Calculated properties

Ga_Si substitutional impurity at the CoSi2(111)∥Si(111) interface, type-B orientation, 0.65 × 10¹⁴ atoms per square centimeter / DFT-r2SCAN (remark: an idealized interface; this method failed its lab check) / electron barrier change due to interface doping, Φ_Bn(doped) − Φ_Bn(clean): 0.02 eV
film of crystalline NiOs on a-ZrO2, with 2 O/nm² at the interface / r²SCAN with HSE06 band edges (remark: a learned potential made the glass; doubtful) / barrier height Φ_Bp: 3.123 eV
film of crystalline Re on a-HfSiO4, with 2 O/nm² at the interface / DFT-r2SCAN (remark: a learned potential made the glass; this method failed its lab check) / metal gate effective work function: 4.739 eV
Pnma PtGe(101) on I4/mcm SrS2(112) / r²SCAN+rVV10 (remark: this method failed a lab check: work of separation) / ideal work of separation: 1.12 J/m2
amorphous SiO2/largely crystalline HfO2 with a mixed oxide layer of 75% Sc and 25% Ti / DFT-r2SCAN (remark: a learned potential made the glass) / ΔVt: -0.134 V / thickness added by the inserted layer: 2.207 Å / formation energy per cation from the crystalline oxide: 0.218 eV
Fddd TiSi2(111) on P63/mmc WSe2(0001) / r²SCAN+rVV10 (remark: this method failed a lab check: work of separation) / ideal work of separation: 0.38 J/m2
BaPdS2 (110) covered by Ti3B4 (001) / r²SCAN+rVV10 with HSE06 band edges (remark: this method failed a lab check: a barrier's change between two metals on one substrate) / barrier height Φ_Bn: -0.14 eV / barrier height Φ_Bp: 1.34 eV
Sc3InN (100)/CaS (100) stack / r²SCAN+rVV10 (remark: this method failed a lab check: work of separation) / ideal work of separation: 0.78 J/m2
La(111) on CaF2(110) (fluorite structure) / r²SCAN+rVV10 with HSE06 band edges / barrier height Φ_Bn: 2.23 eV
MgO (100)/AgInTe2 (001) stack / r²SCAN+rVV10 / ideal work of separation: 0.20 J/m2 / shortest nearest-neighbor distance across the interface: 3.06 Å / interface dipole (ID): -0.33 eV
hexagonal BN (0001) covered by Nb (110) / r²SCAN+rVV10 with HSE06 band edges (remark: this method failed a lab check: a barrier's change between two metals on one substrate) / barrier height Φ_Bn: 2.21 eV / barrier height Φ_Bp: 3.31 eV
film of crystalline Zr3TaN4 on a-HfO2, with 4.5 O/nm² at the interface / DFT-r2SCAN (remark: a learned potential made the glass; this method failed its lab check) / metal gate effective work function: 4.302 eV
V3B4 (001)/VFeSb (110) stack / r²SCAN+rVV10 / shortest nearest-neighbor distance across the interface: 2.24 Å / interface dipole (ID): 0.02 eV
Cu3VS4 (110) covered by NdTe (100) / r²SCAN+rVV10 with HSE06 band edges (remark: this method failed a lab check: a barrier's change between two metals on one substrate; 4f levels left out) / barrier height Φ_Bn: 0.53 eV / barrier height Φ_Bp: 1.47 eV
interstitial bromine impurity at the film-substrate interface of Si0.5Ge0.5 on Si(110), 1.19 × 10¹⁴ atoms per square centimeter / DFT-r2SCAN (remark: another sort of site lies lower; the alloy is an ordered stand-in) / E(interstitial in Si interior) − E(main interface site): 0.20 eV / energy with respect to the main interfacial site when replacing Si in the silicon interior: -0.07 eV / E(Ge site, 1st atomic layer of Si0.5Ge0.5) − E(main interface site): -0.25 eV / E_rel of the interface interstitial vs. the main interface site: 0.00 eV / E(Ge site, 2nd Si0.5Ge0.5 atomic layer) − E(main interface site): -0.20 eV / dopant energy on the Ge sublattice deep inside Si0.5Ge0.5, relative to the primary interface site: -0.22 eV
Sc5Sn3 on ZnO(10-10) / DFT-r2SCAN / interfacial energy per unit area (γ_int): -4.23 J/m2
Fm-3m Co2FeAl(100) on Pmc21 AlInN2(100) [wurtzite (11-20)] / r²SCAN+rVV10 / shortest nearest-neighbor distance across the interface: 1.89 Å / interface dipole (ID): -0.40 eV
a-Si0.6Lu0.4O1.8/4H-SiC / dielectric-dependent PBE0 (remark: a learned potential made the glass) / calculated E_g of the dielectric: 7.532 eV
I4/mmm Ba2ZnN2(001) on Pnma LaYO3(100) / r²SCAN+rVV10 with HSE06 band edges / VBO (Ba2ZnN2 − LaYO3): 3.38 eV / CBO (Ba2ZnN2 − LaYO3): -1.79 eV
film of Sn3Pt on a-SiO2 / r²SCAN with HSE06 band edges (remark: a learned potential made the glass; doubtful) / barrier height Φ_Bp: 4.966 eV
zinc-blende BN (110)/Y3TaO7 (010) heterostructure / r²SCAN+rVV10 with HSE06 band edges / VBO (BN − Y3TaO7): -0.32 eV / CBO (BN − Y3TaO7): 0.41 eV
ScSi on Si(110), with segregated Y / DFT-r2SCAN / interfacial energy per unit area (γ_int): 0.25 J/m2
Hg0.375Zn0.375Cd0.25S/Hg0.3125Zn0.5Cd0.1875S heterojunction on ZnSe(001) / HSE06 + spin-orbit coupling / CBO (Hg0.3125Zn0.5Cd0.1875S − Hg0.375Zn0.375Cd0.25S): 0.187 eV / VBO (Hg0.375Zn0.375Cd0.25S − Hg0.3125Zn0.5Cd0.1875S): 0.084 eV / calculated bandgap of Hg0.375Zn0.375Cd0.25S: 1.638 eV / calculated bandgap of Hg0.3125Zn0.5Cd0.1875S: 1.909 eV
AlSb/Ga0.125In0.875As heterojunction on GaSb(001) / HSE06 + spin-orbit coupling / CBO (Ga0.125In0.875As − AlSb): -1.388 eV / VBO (AlSb − Ga0.125In0.875As): 0.151 eV / calculated bandgap of AlSb: 1.456 eV / calculated bandgap of Ga0.125In0.875As: 0.218 eV
Cr/H-terminated diamond (100) / DFT-r2SCAN / interfacial energy per unit area (γ_int): 3.76 J/m2
Ca4Bi2O (001)/ZnP2 (001) stack / r²SCAN+rVV10 / ideal work of separation: 0.57 J/m2 / shortest nearest-neighbor distance across the interface: 2.85 Å / interface dipole (ID): -0.31 eV
TiAl/CdS (0001) / r²SCAN with HSE06 band edges (remark: this method failed a lab check: a barrier's change between two contacts on one III–V crystal; this method failed a lab check: a barrier's change between two nitrides or other such compounds on Si or Ge) / barrier height Φ_Bn: -0.34 eV / barrier height Φ_Bp: 2.50 eV
hexagonal NbN (10-10)/IrGe (001) stack / r²SCAN+rVV10 / ideal work of separation: 1.91 J/m2 / shortest nearest-neighbor distance across the interface: 1.90 Å / contact potential difference: 0.81 eV
film of largely disordered RuSc on a-HfSiO4, with 7 O/nm² at the interface / DFT-r2SCAN (remark: a learned potential made the glass) / electrode work function (WF) after interface cleavage: 3.158 eV
film of Sn3Ta on a-SiO2 / r²SCAN with HSE06 band edges (remark: a learned potential made the glass; doubtful) / barrier height Φ_Bp: 4.884 eV
TaB/CdTe (001) / DFT-r2SCAN / interfacial energy per unit area (γ_int): 2.12 J/m2
AlInAs2 (112) [zincblende (110)]/AgInS2 (110) stack, lattice match 3 / r²SCAN+rVV10 / work of separation W_sep: 1.39 J/m2 / distance between the closest film and substrate atoms: 2.27 Å / interfacial dipole step Δ_dip: -0.27 eV